How well do first-principles methods describe CeCoSi3 (I4mm)?

Band gap: calculated: GGA-PBEsol 0.00 eV; r2SCAN meta-GGA 0.00 eV | lab: 0 eV (BaNiSn3 type, a metal, no gap)